First-principles data

Compound	Space group	System	Functional	B0 [GPa]
MnFeCo2Ni4	Pmm2	-	MEAM (force field)	193
NaCrMoS4	P2/m, #10	-	PET-OMat-S (machine-learned potential)	35
GeC (germanium carbide)	P3m1, #156	-	LDA	198
In2AlAs3	Pm, #6	-	MACE-MPA-0 (machine-learned potential)	59
GaBPSb	P3m1	-	PET-MAD-S 1.6 (machine-learned potential)	89
BaSrNb2O6	P4/mmm, #123	-	MACE-MPA-0 (machine-learned potential)	163
TiSe2	P-3m1	on the lattice of SnSe2	PBE+D3(BJ)	9
SnSi3O8	Immm, #71	-	PBEsol	256